DFT results

[r2SCAN+rVV10] bare W(110) surface, reaction HfCl4 → HfCl3* + Cl* at a full inhibitor layer of trimethoxy(propyl)silane (bound by Si(nPr)(OMe)3 → SiC5H13O2* + CH2O* + ½ H2; 2.0 per nm²), less one molecule per cell,, simulation cell cross-section 1.48 nm² (remark: not checked against measurements; the reference layer relaxed to a lower form): transition-state energy relative to the separated reactants = -2.92 eV, transition-state energy difference between the inhibited and uninhibited surfaces (inhibited − uninhibited, each at its best site) = 0.10 eV, reaction energy to the adsorbed products, relative to the separated reactants = -3.06 eV
[optB88-vdW//r2SCAN+rVV10] amorphous SiO2 surface with an OH density of 4.1 nm⁻², reaction [C2H3O2]* + MoF6 → F* + [C2H3O2]MoF5 at a full inhibitor layer of acetic acid (bound by AcOH + OH* → C2H3O2* + H2O; 3.4 per nm²), less one molecule per cell,, simulation cell cross-section 1.45 nm² (remark: not checked against measurements; from a constrained structure, not a true saddle; one patch of a glass that a learned potential made; the slab has a lower form): transition-state energy relative to the separated reactants = 0.47 eV, activation barrier relative to the adsorbed state = 0.77 eV
[rev-vdW-DF2//r2SCAN+rVV10] bare Ru(0001) surface, reaction Ru(EtCp)2 → C14H17Ru* + H* (by C-H scission; Ru(EtCp)2 = bis(ethylcyclopentadienyl)ruthenium) at a full inhibitor layer of butanal (bound by butanal → C4H7O* + ½ H2; 3.8 per nm²), less one molecule per cell,, simulation cell cross-section 1.57 nm² (remark: not checked against measurements; the inhibitors move aside, over an unknown barrier): transition-state energy relative to the separated reactants = -0.26 eV, activation barrier relative to the adsorbed state = 0.56 eV, transition-state energy difference between the inhibited and uninhibited surfaces (inhibited − uninhibited, each at its best site) = 1.58 eV, reaction energy to the adsorbed products, relative to the separated reactants = -0.95 eV
[rev-vdW-DF2//r2SCAN+rVV10] bare TiN(100) surface, reaction Mo(PhEt)2 → C16H19Mo* + H* (by C-H scission, on the surface's metal atoms; Mo(PhEt)2 = bis(ethylbenzene)molybdenum) at a full inhibitor layer of pyridine (bound by pyridine → C5H4N* + ½ H2; 4.5 per nm²), less one molecule per cell,, simulation cell cross-section 1.78 nm² (remark: not checked against measurements; a structure isn't fully relaxed; an unconfirmed saddle): transition-state energy relative to the separated reactants = 1.57 eV, transition-state energy difference between the inhibited and uninhibited surfaces (inhibited − uninhibited, each at its best site) = 1.38 eV
[r2SCAN+rVV10] Si2N2O (amorphous), reaction Si-O + H2O → Si-OH + H-O of one molecule with one Si-O bond, for one 1.63 Å Si–O bond selected for low transition-state energy, attacked Si coordinated by 3 O and 1 N, leaving O by 2 Si, Si–O–Si angle 120° (remark: barely checked against measurements; a learned potential made the glass; probably about 0.2 eV too low, to judge by coupled cluster on molecules; the attacked bond doesn't fully break): energy of the activated complex relative to the free gas and the bare glass = -0.14 eV, activation energy relative to the molecule's lowest-energy state next to the bond = 0.55 eV
[optB88-vdW//r2SCAN+rVV10] amorphous Si3N4 with surface densities of 4.3 NH2 and 4.3 NH per nm², reaction [C5H7O2]* + RuCp2 → C5H5* + [C5H7O2]Ru(C5H5) (RuCp2 = bis(cyclopentadienyl)ruthenium) at a full inhibitor layer of acetylacetone (enol) (bound by Hacac + NH2* → C5H7O2* + NH3; 3.4 per nm²), less one molecule per cell,, simulation cell cross-section 1.16 nm² (remark: not checked against measurements; from a constrained structure, not a true saddle; its edge-sharing tetrahedra may be unusually reactive; one patch of a glass that a learned potential made; the slab has a lower form): transition-state energy relative to the separated reactants = 4.67 eV, activation barrier relative to the adsorbed state = 5.57 eV
[r2SCAN+rVV10] amorphous Al2O3 surface with an OH density of 7.2 nm⁻², reaction O-H* + AlMe2(OiPr) → O-AlMe(OiPr)* + CH4 (AlMe2(OiPr) = isopropoxodimethylaluminium) at a full inhibitor layer of bis(dimethylamino)dimethylsilane (bound by SiMe2(NMe2)2 + H* → SiC4H12N* + C2H7N; 1.8 per nm²), simulation cell cross-section 1.11 nm² (remark: not checked against measurements; one patch of a glass that a learned potential made; the slab has a lower form): transition-state energy relative to the separated reactants = -0.99 eV, activation barrier relative to the adsorbed state = 0.97 eV, transition-state energy difference between the inhibited and uninhibited surfaces (inhibited − uninhibited, each at its best site) = 0.91 eV, reaction energy to the adsorbed products, relative to the separated reactants = -2.91 eV, ΔE_rxn (separated reactants → separated products) = -2.60 eV
[r2SCAN+rVV10] amorphous MoO3 with 4.1 × 10¹⁴ OH/cm² (model of Mo native oxide), reaction O-H* + SiMe3(NMe2) → O-SiMe3* + HNMe2 (SiMe3(NMe2) = (dimethylamino)trimethylsilane), simulation cell cross-section 1.46 nm² (remark: this method missed its lab check on barriers; from a constrained structure, not a true saddle; one patch of a glass that a learned potential made): transition-state energy relative to the separated reactants = -0.62 eV